Simulation summary

r2SCAN+D3(BJ) run on AuSnSb (P3m1, no. 156), neutral Sb monovacancy, 27-atom cell finished: DOS near EF (about ±0.4 eV) = 0.464 states/eV per atom
PBEsol run on Ta3MoSi2C6 (P3m1, no. 156), neutral Ta monovacancy (site 1 of 3), 48-atom cell finished: DOS near EF (about ±0.4 eV) = 0.402 states/eV per atom
rev-vdW-DF2 run on Sr5Ga2Bi (Fmmm, no. 69), Si substitutional on Ga, 1 in 8 finished: DOS near EF (about ±0.4 eV) = 0.790 states/eV per atom
LDA run on SnGeIn4Se8 (R3m), neutral Se vacancy (next to 1 Ge, 2 In and 1 Sn), 28-atom cell finished: DOS near EF (about ±0.4 eV) = 0.258 states/eV per atom
r2SCAN+rVV10 run on Zr3Ti2Sb3 (P6_3/mcm, no. 193), Nb substitutional on Ti, 1 in 8 finished: DOS near EF (about ±0.4 eV) = 0.822 states/eV per atom
optPBE-vdW run on La2AsSe (C2/c) finished: DOS near EF (about ±0.4 eV) = 0.468 states/eV per atom
r2SCAN+SOC run on CaIrGaAl (R3m, no. 160), neutral Ga monovacancy, 52-atom cell finished: DOS near EF (about ±0.4 eV) = 0.404 states/eV per atom
HSE06 run on Fe2Pt3Ni3 (F222, no. 22), neutral Ni on the Pt site (next to 4 Fe, 4 Ni and 4 Pt), 32-atom cell (remark: doubtful: the cells may be in different spin or electronic states, so their differences needn't come from the stated change) finished: DOS near EF (about ±0.4 eV) = 0.246 states/eV per atom, spin polarisation near the Fermi level = -33.62 %, total magnetic moment per cell = 45.09 μ_B
BLYP run on Mn2CoNi (C2/m, no. 12) finished: DOS near EF (about ±0.4 eV) = 1.386 states/eV per atom
r²SCAN run on WMoPt2 (P4/mmm), neutral Mo vacancy, 32-atom cell (remark: doubtful: the average over energy may be far from the value at the Fermi level itself, and can even change the other way) finished: DOS near EF (about ±0.4 eV) = 0.707 states/eV per atom
AM05 run on Pt3Ag5 (P4/mmm, no. 123), Cd substitutional on Ag (site 2 of 3), 1 in 20 (remark: doubtful) finished: DOS near EF (about ±0.4 eV) = 0.728 states/eV per atom
HISS run on NiSi (Pmmn), Mo substituting for Ni, 1 in 16 finished: DOS near EF (about ±0.4 eV) = 0.158 states/eV per atom